First-principles data

formula & system & method & remark & result \\
\hline
the reaction Rh(hfac)(CO)2* → Rh(CO)2* + hfac* on Rh(111) precovered with 10.2 Si per nm² & 1.57 nm² cell, hfac: hexafluoroacetylacetonate & harmonic transition-state theory on optB88-vdW//rev-vdW-DF2 & the same calculation in rev-vdW-DF2 missed its lab check on clean surfaces' barriers; may be too fast, as any rise to the separated fragments isn't counted & log10 γ at 300 °C, γ = reaction probability per gas-surface collision 0.0 \\
reaction Ir(CH2CHCHCH2)(Cp)* → Ir(Cp)* + CH2CHCHCH2* on Ir(111) precovered with 5.6 NH per nm² & surface cell area 1.61 nm² & harmonic transition-state theory on r2SCAN+rVV10//rev-vdW-DF2 & the same calculation in rev-vdW-DF2 missed its lab check on clean surfaces' barriers; the layer has a lower arrangement that the search missed; counts from the reactant's rearranged layer; the top may be too high, as its layer is in a higher form than the reactant's; the search may have missed a lower arrangement of the layer; DFT didn't follow the whole path; may be too fast, as any rise to the separated fragments isn't counted & log₁₀ of the reaction probability per gas-surface collision at 300 °C, without blocking by the layer -15.2 \\
elementary step HCOOH* → COOH* + H* on Ru(0001) precovered with 1.9 cyclopentadienyl groups per nm² & surface cell area 1.59 nm² & harmonic transition-state theory on optB88-vdW//rev-vdW-DF2 & the same calculation in rev-vdW-DF2 missed its lab check on clean surfaces' barriers; any barrier to entering the layer is left out & log₁₀ of the reaction probability per gas-surface collision at 300 °C, without blocking by the layer -0.1 \\
loss of one H atom from adsorbed HCOOH to the Mo(110) surface, leaving COOH* and H*, at a CH$_2$CHCHCH$_2$ precoverage of 1.8 per nm² & surface cell area 1.12 nm² & harmonic transition-state theory on rev-vdW-DF2 & this method missed its lab check on clean surfaces' barriers; the layer has a lower arrangement that the search missed; the barrier may be too high, as the path starts above the reactants' lowest state; any barrier to entering the layer is left out & log₁₀ of the reaction probability per gas-surface collision at 300 °C, without blocking by the layer 0.0 \\